DFT results

a free-standing (201) film of 8 cation layers cut from antipolar orthorhombic (Pbca) HfO2 (indexed on a 10.0 × 5.2 × 5.0 Å cell, with 3 H2O taken up on each face per 74 Å² cell) was studied in r2SCAN+rVV10 (remark: not checked against measurements; sensitive to the arrangement of H), where its average Bader charge per cation in cation layer 7 from the higher-E_vac surface equals 2.66 e and its average Bader charge per cation in cation layer 8 from the higher-E_vac surface equals 2.63 e.